1. P segregant at the Ta-terminated Rh(111)/WC-type TaN(0001) coincidence interface, areal solute density 1/1.00 nm⁻², commensurate 16:13 surface cells, θ = 13.9°, ε(TaN) = 1.5%, 1.5%: DFT (r2SCAN) (remark: not checked against measurements; an idealized interface, with no sites tried inside the TaN; the host has moments that may be an artifact; the conductor would break within itself first) surface segregation energy E_seg^surf relative to substitution in bulk Rh, solute on the Rh fracture surface (negative if bound) -1.89 eV
2. P segregant at the coincidence interface between Rh(111) and β-Si3N4(0001), areal solute density 1/1.56 nm⁻², commensurate 25:3 surface cells, θ = 30°, ε(Si3N4) = 2%, 2%: DFT (r2SCAN) (remark: not checked against measurements; an idealized interface, with no sites tried inside the Si3N4; the host has moments that may be an artifact; may not be fully relaxed) surface segregation energy E_seg^surf relative to substitution in bulk Rh, solute on the Rh fracture surface (negative if bound) -1.87 eV
3. fcc Rh Σ5 (001) twist grain boundary containing Zn, one segregated atom for every 0.72 nm² of boundary: DFT (r2SCAN) (remark: not checked against measurements) free surface segregation energy E_seg (bulk Rh substitutional reference, most stable site on either fracture surface, exothermic negative) -0.60 eV
4. W at the coincidence interface of Rh(111) with Ti-terminated TiN(111), one solute atom per 1.00 nm², matched at 16:13 surface cells, rotated by 13.9°, TiN strained by -0.4% and -0.4%: DFT (r2SCAN) (remark: not checked against measurements; an idealized interface, with no sites tried inside the TiN; the conductor would break within itself first) free-surface segregation energy of a solute from a substitutional site in bulk Rh to the TiN fracture surface (negative if bound) 4.02 eV
5. interfacial Si in coherently matched Rh(111)/Ru(0001), 1 solute per 0.75 nm², 1:1 surface unit cell match, twist angle 0°, Ru strain -0.6% and -0.6%: DFT (r2SCAN) (remark: not checked against measurements; an idealized interface, with no sites tried inside the Ru; the host has moments that may be an artifact; the conductor would break within itself first) ΔE_seg at the Ru fracture surface, referenced to the substitutional solute in bulk Rh (< 0 favors segregation) 0.45 eV
6. Si at the coincidence interface between Rh(111) and bilayer graphene, interfacial area of 0.81 nm² per solute, 13:16 surface-cell matching, rotated 13.9°, strains of -1.6% and -1.6% applied to the graphene: r2SCAN+rVV10 (remark: not checked against measurements; an idealized interface, with no sites tried inside the graphene; the host has moments that may be an artifact) surface segregation energy E_seg^surf relative to substitution in bulk Rh, solute on the Rh fracture surface (negative if bound) -0.59 eV
7. Cu at the Rh(111)/α-quartz SiO2(0001) coincidence interface with O-terminated SiO2, areal solute density 1/0.81 nm⁻², commensurate 13:4 surface cells, θ = 13.9°, ε(SiO2) = -1.5%, -1.5%: DFT (r2SCAN) (remark: not checked against measurements; an idealized interface, with no sites tried inside the SiO2; the host has moments that may be an artifact; the fracture surfaces are metastable; the bare oxygen-rich face may have a lower form) surface segregation energy E_seg^surf relative to substitution in bulk Rh, solute on the Rh fracture surface (negative if bound) -1.08 eV
8. F at the Rh(111)/3C-SiC(111) coincidence interface with Si-terminated SiC, areal solute density 1/0.75 nm⁻², commensurate 4:3 surface cells, θ = 30°, ε(SiC) = 0.7%, 0.7%: DFT (r2SCAN) (remark: not checked against measurements; an idealized interface, with no sites tried inside the SiC; the conductor would break within itself first) surface segregation energy E_seg^surf relative to substitution in bulk Rh, solute on the Rh fracture surface (negative if bound) -3.71 eV